Computed values

When the (Sc$_{\mathrm{Hf}}$ + S$_{\mathrm{O}}$) complex in monoclinic HfO$_2$ (space group P2$_1$/c) (charge +3, on the O site with 3 Hf at 2.04 to 2.14 Å, atom: Sc with 6 O at 2.02 to 2.39 Å and 1 S at 2.48 Å, part of the defect) is calculated with PBEsol ΔSCF on r2SCAN geometries (remark: such values missed their lab check, which had only other elements), the Sc 2p core-level shift with respect to Sc_Hf in the -1 charge state is 0.51 eV.
When an O atom (bonded to 1 In and 2 Ga; 3.90 Å from the defect) at an O vacancy (charge +2; the missing O was bonded to 2 In, 1 Ga and 1 Zn; nearest metals In at 2.3 Å, In at 2.3 Å, Ga at 2.3 Å, Zn at 2.4 Å and Ga at 3.6 Å) in amorphous In-Ga-Zn oxide (In:Ga:Zn = 3:2:1) is calculated with r²SCAN (remark: not checked against measurements; a learned potential made the glass; includes a lasting rearrangement of the glass; without the cell's charged background, about 0.2 eV higher per unit of positive charge; with the core hole its sign may differ), the O 1s binding energy shift in the initial-state approximation, relative to the O mean in the pristine film is 0.22 eV and the O 1s binding energy shift without final-state effects, relative to the same atom in the absence of the defect is 0.34 eV.
When the transition state for conversion of Sn(CH$_3$)Cl$_3$ and HCl into SnCl$_4$ and CH$_4$ by homogeneous vapor-phase protonolysis (on the singlet surface) is calculated with ωB97X-D3(BJ), the H···C separation in the nascent bond is 1.37 Å and the forming-bond H-C Mayer BO is 0.39.
We ran HSE06 on r2SCAN geometries on an O atom (bonded to 3 Ga; 3.68 Å from the defect) at interstitial H (charge +1; as a hydroxyl; nearest metals Ga at 2.4 Å, Ga at 2.4 Å, Ga at 2.8 Å, Ga at 3.0 Å and Ga at 3.3 Å) in amorphous Ga$_2$O$_3$ (a-Ga$_2$O$_3$) (remark: such values missed their lab check; a learned potential made the glass) and found that its ¹⁷O quadrupolar coupling constant C_Q is 6.08 MHz.
We ran HSE06 on r2SCAN geometries on an In atom (bonded to 4 O and 1 H; to 5 O without the defect; 2.12 Å from the defect) at an O vacancy holding one H (charge +1; as H on metal; the missing O was bonded to 2 In and 2 Ga; nearest metals Ga at 1.9 Å, In at 2.1 Å, In at 2.3 Å, Ga at 2.5 Å and Ga at 3.7 Å) in amorphous indium gallium oxide with an atomic In:Ga ratio of 1:2 (remark: such values missed their lab check, which had only other elements; a learned potential made the glass; the structure isn't a minimum in HSE06) and found that its ¹¹⁵In NQCC (C_Q) is 294 MHz.
We ran transition-state theory on r2SCAN+rVV10 with RPBE's prefactor on a single Zr adatom at an A step (with a square microfacet) of Ni(111) (remark: this method missed its lab check on barriers; only a scale, as the barrier is under 3 kT) and found that its per-path rate constant for hopping along the foot of the step at 400 °C is 1.8e+11 s⁻¹.
When one impact of a neutral 15 eV Ar atom on bare TiN(100) (incident along the normal, on a line that passes 1.08 Å from N at the top and 1.12 Å from Ti 0.2 Å below the top, slab at 0 K, depths below the host's highest atom, negative above it) is calculated with r2SCAN molecular dynamics (remark: one trajectory, not a mean), the projectile depth at 1.3 fs is -3.94 Å, the projectile depth at 8.9 fs is -3.29 Å, the projectile depth at 16.6 fs is -2.64 Å, the projectile depth at 24.4 fs is -1.99 Å, the projectile depth at 33.3 fs is -1.36 Å and the projectile depth at 38 fs is -1.14 Å.
We ran r2SCAN on r2SCAN+rVV10 geometries on reacted EtSH (split into C2H5S (on W) and H (on W)) on W(110) with half a monolayer of O adsorbed at three-fold hollows in a (2×1) pattern (surface concentration Γ = 0.88 nm⁻²) (remark: other products may be lower) and found that its surface work function in the presence of the adsorbate is 4.34 eV.
When a shorted thin-film capacitor of wurtzite-structured Al$_{0.67}$Sc$_{0.33}$N(0001) with Ti-terminated TiN(111) as top and bottom electrodes (film 8 cation planes thick, ordered alloy, zigzag chains of the rarer cation, NaCl-structure TiN coherently strained to the film, abrupt single-domain model, Nb-substituted first metal plane of the top electrode, P away from the top interface) is calculated with LDA on r2SCAN+rVV10 geometries (remark: not checked against measurements; the electrode is strained by up to 5.6%), the shift of the top interface's electron barrier from the unmodified interface's is -0.03 eV.
We ran LAK on r2SCAN geometries on an O atom (bonded to 1 Ga and 3 Zn; 3.26 Å from the defect) at interstitial H (charge -1; as a hydroxyl; nearest metals Zn at 2.6 Å, Zn at 2.6 Å, Zn at 2.6 Å, Ga at 2.7 Å and Zn at 2.7 Å) in amorphous In-Ga-Zn-O (In:Ga:Zn = 1:3:6) (remark: such values missed their lab check; a learned potential made the glass; metals trap two of the electrons, and in HSE06 such forms are almost never as stable as charge +1; includes a lasting rearrangement of the glass) and found that its ¹⁷O quadrupolar coupling constant C_Q is 1.13 MHz.
When the (F$_{\mathrm{O}}$ + Al$_{\mathrm{Si}}$) complex in sinoite (N$_2$OSi$_2$) (charge -1, spin 1/2, about C1 symmetry, nucleus: Al with 3 N at 1.83 to 1.87 Å and 1 F at 1.84 Å, part of the defect, 2.86 Å from the atom with the most spin) is calculated with HSE06 (remark: this charge is never the stable one), the ²⁷Al C$_Q$ is 9.69 MHz, the quadrupole asymmetry parameter is 0.44, the Voronoi spin population of the atom is 0.123 electrons, the PAW-sphere s spin population of the atom is 0.007 electrons, the spin-up minus spin-down p occupation in the atom's PAW sphere is 0.015 electrons and the N$_d$↑ − N$_d$↓ in the atom's PAW sphere is 0.006 electrons.
When one H atom filling a single Al vacancy in the top atomic layer of the Al-terminated (100) facet of RuAl (side-of-vacancy site for H, vacancy formation energy included) is calculated with BEEF-vdW on rescaled rev-vdW-DF2 geometries (remark: the same calculation in rev-vdW-DF2 missed its lab check on pure metals), the replacement energy of Al by H, with ½ H$_2$(g) as the H source and solid Al as the Al reservoir is 1.86 eV and the E$_{seg}$ (vs. equivalent site 5.8 Å deep, negative when this site is preferred) is -2.25 eV.